Compound  System  Method  Remark  ε(+1/-1) − E_VBM, Si0.5Ge0.5 [eV]
interstitial H near the strained-Si0.5Ge0.5/Si(001) interface (pseudomorphic)  0.0 Å into the Si from interface 1, bonded to 1 Ge + 1 Si at charge +1, bonded to 1 Si at charge -1  HISS  one site in one model; the same calculation in HSE06 missed its lab check  0.45